Computed values

OH⁻ + SiH3 fragmentation channel in DEA to gaseous SiH3(OH) / B2GP-PLYP-D3(BJ)//ωB97X-D3(BJ) (remark: not checked against measurements) / reaction threshold energy from thermochemistry at 0 K 3.46 eV
gas-phase dissociative electron attachment e⁻ + MoMeCl5 → MoCl5 + CH3⁻ / PBE0-D3(BJ)//ωB97X-D3(BJ) (remark: not checked against measurements) / reaction threshold energy from thermochemistry at 0 K 0.47 eV
the gas-phase dissociative ionization e⁻ + BHEt2 → BHEt + C2H5⁺ + 2 e⁻ / B2GP-PLYP-D3(BJ)//ωB97X-D3(BJ) (remark: not checked against measurements) / reaction threshold energy from thermochemistry at 0 K 12.27 eV
gas-phase dissociative electron attachment e⁻ + RuCp(allyl)(CO) → RuCp(CO)⁻ + allyl / PBE0-D3(BJ)//ωB97X-D3(BJ) (remark: not checked against measurements) / reaction threshold energy from thermochemistry at 0 K 2.33 eV
the gas-phase dissociative ionization e⁻ + Al(iBu)3 → Al(iBu)2 + iBu⁺ (rearranged) + 2 e⁻ / ωB97M-V//ωB97X-D3(BJ) (remark: not checked against measurements) / reaction threshold energy from thermochemistry at 0 K 9.88 eV
gas-phase ion-pair formation e⁻ + TiF2(NMe2) → TiF(NMe2)⁺ + F⁻ + e⁻ / B2GP-PLYP-D3(BJ)//ωB97X-D3(BJ) (remark: not checked against measurements) / reaction threshold energy from thermochemistry at 0 K 9.69 eV
the gas-phase dissociative ionization e⁻ + Zr(NEtMe) → Zr + NEtMe⁺ (rearranged) + 2 e⁻ / CCSD(T)//ωB97X-D3(BJ) (remark: not checked against measurements; a ground state's spin is unsure; an atom's spin-orbit lowering may be too small) / reaction threshold energy from thermochemistry at 0 K 8.83 eV
electron-impact ion-pair formation from gas-phase CoFCl giving CoCl⁺ and F⁻ / ωB97M-V//ωB97X-D3(BJ) (remark: not checked against measurements) / reaction threshold energy from thermochemistry at 0 K 10.37 eV
gas-phase dissociative ionization e⁻ + RuMeF3 → RuMeF2 + F⁺ + 2 e⁻ / PBE0-D3(BJ)//ωB97X-D3(BJ) (remark: not checked against measurements; a ground state's spin is unsure) / reaction threshold energy from thermochemistry at 0 K 20.63 eV
gas-phase dissociative ionization e⁻ + LaEtCl2 → LaEtCl + Cl⁺ + 2 e⁻ / ωB97M-V//ωB97X-D3(BJ) (remark: not checked against measurements) / reaction threshold energy from thermochemistry at 0 K 18.46 eV
gas-phase dissociative ionization e⁻ + Ru(allyl)Br(CO)3 → RuBr(CO)3 + allyl⁺ + 2 e⁻ / B2GP-PLYP-D3(BJ)//ωB97X-D3(BJ) (remark: not checked against measurements) / reaction threshold energy from thermochemistry at 0 K 10.86 eV
Ru(C6H6)⁻ + C6H6⁺ ion-pair channel of gas-phase Ru(C6H6)2 under electron impact / PBE0-D3(BJ)//ωB97X-D3(BJ) (remark: not checked against measurements) / reaction threshold energy from thermochemistry at 0 K 10.51 eV
gas-phase dissociative electron attachment e⁻ + ScHEt2 → ScEt2 + H⁻ / PBE0-D3(BJ)//ωB97X-D3(BJ) (remark: not checked against measurements) / reaction threshold energy from thermochemistry at 0 K 2.50 eV
TaCl2(NH2)⁺ + Cl + 2e⁻ channel in electron ionization of gaseous TaCl3(NH2) / ωB97M-V//ωB97X-D3(BJ) (remark: not checked against measurements) / reaction threshold energy from thermochemistry at 0 K 11.41 eV
the gas-phase dissociative ionization e⁻ + PtBr(CO)2 → Pt(CO)2⁺ + Br + 2 e⁻ / B2GP-PLYP-D3(BJ)//ωB97X-D3(BJ) (remark: not checked against measurements) / reaction threshold energy from thermochemistry at 0 K 10.68 eV
electron-induced loss of a singly charged bromine cation from gas-phase RuBr2(CO)2 leaving neutral RuBr(CO)2 and 2 free electrons / CCSD(T)//ωB97X-D3(BJ) (remark: not checked against measurements) / reaction threshold energy from thermochemistry at 0 K 14.12 eV
electron-impact ion-pair formation from gas-phase RhOBr2 giving RhOBr⁺ and Br⁻ / PBE0-D3(BJ)//ωB97X-D3(BJ) (remark: not checked against measurements; a ground state's spin is unsure) / reaction threshold energy from thermochemistry at 0 K 8.84 eV
electron-attachment-induced cleavage of vapor-phase SiOCl(OH) into neutral SiCl(OH) and the atomic oxygen anion / ωB97M-V//ωB97X-D3(BJ) (remark: not checked against measurements) / reaction threshold energy from thermochemistry at 0 K 3.95 eV
gas-phase dissociative ionization e⁻ + InMe2(nPr) → InMe(nPr) + CH3⁺ + 2 e⁻ / B2GP-PLYP-D3(BJ)//ωB97X-D3(BJ) (remark: not checked against measurements) / reaction threshold energy from thermochemistry at 0 K 12.40 eV
the gas-phase dissociative ionization e⁻ + GeH2Br → GeHBr + H⁺ + 2 e⁻ / r2SCAN-D4//ωB97X-D3(BJ) (remark: not checked against measurements) / reaction threshold energy from thermochemistry at 0 K 15.65 eV
gas-phase dissociative ionization e⁻ + PMe2(NCO) → PMe(NCO) + CH3⁺ + 2 e⁻ / PBE0-D3(BJ)//ωB97X-D3(BJ) (remark: not checked against measurements) / reaction threshold energy from thermochemistry at 0 K 12.93 eV
electron-impact ion-pair formation from gas-phase Re(O)H giving ReO⁺ and H⁻ / CCSD(T)//ωB97X-D3(BJ) (remark: not checked against measurements; some of this molecule's thresholds have a large triples correction; a ground state's spin is unsure) / reaction threshold energy from thermochemistry at 0 K 10.97 eV
gas-phase dissociative electron attachment e⁻ + InMe2(SH) → InMe(SH)⁻ + CH3 / PBE0-D3(BJ)//ωB97X-D3(BJ) (remark: not checked against measurements) / reaction threshold energy from thermochemistry at 0 K 0.76 eV
gas-phase dissociative ionization e⁻ + AcOtBu → tBu + OAc⁺ (rearranged) + 2 e⁻, parent molecule: tert-butyl acetate / r2SCAN-D4//ωB97X-D3(BJ) / reaction threshold energy from thermochemistry at 0 K 11.19 eV